Computed values

Formula	Space group	Functional	Result	experiment
orthorhombic CrO$_{3}$Y	-	HSE06	calculated minimum direct energy gap 4.51 eV	-
AlKSb$_{4}$	Pnma	HSE06	calculated minimum direct energy gap 0.71 eV	-
double perovskite Sr2AlTaO6	Fm-3m	HSE06	calculated minimum direct energy gap 5.23 eV	-
RbAgZrS3	Cmcm	HSE06	calculated minimum direct energy gap 1.63 eV	-
Ca$_{2}$ClCuO$_{2}$	R$\bar{3}$m	HSE06	calculated minimum direct energy gap 4.28 eV	-
Ir$_{3}$Si$_{5}$	P2$_{1}$/c	HSE06	calculated minimum direct energy gap 1.52 eV; calculated electronic band gap E$_{g}$ with SOC included 1.43 eV	band gap = 1.2 eV (monoclinic, 300 K, indirect)
perovskite LaO$_{3}$Ti	Pnma	r2SCANh	calculated minimum direct energy gap 1.38 eV; crystal density 6.26 g/cm³; formation energy with respect to competing phases -43 meV/atom	band gap = 0.2 eV (orthorhombic perovskite, Pbnm)
O$_{7}$Sc$_{2}$Zr$_{2}$	Fd$\bar{3}$m	HSE06	calculated minimum direct energy gap 3.36 eV	-
Ag$_{2}$S$_{2}$Se$_{2}$SiZn	C2	HSE06	calculated minimum direct energy gap 1.95 eV; crystal density 4.87 g/cm³; formation energy with respect to competing phases 51 meV/atom	-
SrMg2O3	Cmc21	r2SCAN0	calculated minimum direct energy gap 6.25 eV; crystal density 3.63 g/cm³	-
AgInMg$_{2}$S$_{4}$	Pmn2$_{1}$	HSE06	calculated minimum direct energy gap 2.90 eV; calculated electronic band gap E$_{g}$ with SOC included 2.89 eV; crystal density 3.49 g/cm³; formation energy with respect to competing phases 7 meV/atom	-
As$_{3}$Ge$_{3}$Rb	Pnma	HSE06	calculated minimum direct energy gap 1.52 eV	-